HSE06 hybrid DFT run on PbSe₂ (#205), (110) surface plane, thickness t = 7.6 Å (remark: doubtful: it includes the strain energy of another functional's geometry) finished: surface energy γ = 0.33 J/m²
r2SCAN meta-GGA run on KAs₄O₆Br (#191), neutral Br interstitial, 36-atom simulation cell finished: total spin magnetic moment of the cell = 1 μB, max. atomic spin moment m_s = 0.392 μB
vdW-DF2 run on β-ZrSi, Ge at the Si position, substitution level 1/12 finished: DOS near E_F (about ±0.4 eV) = 0.353 states/eV per atom
HSE06 hybrid DFT run on AlGa₂As₃ (#9), (010) surface plane, thickness t = 10.4 Å finished: theoretical bandgap = 1.90 eV
SevenNet-l3i5 (machine-learned potential) run on Ru₄YAs₂P₁₀ (#1) finished: bulk modulus = 158 GPa
MACE-MPA-0 (machine-learned potential) run on Cu4Ga3FeS8 (C2) finished: average volume per atom = 19.0 Å³ per atom
DFT (PBEsol) run on ZrYB₄ (#191), neutral B vacancy, 24-atom simulation cell finished: DOS near E_F (about ±0.4 eV) = 0.288 states/eV per atom
PET-OMat-S (machine-learned potential) run on CuTi₃ (#221), W at the Ti position, substitution level 1/24 finished: substitution energy E_sub = 0.20 eV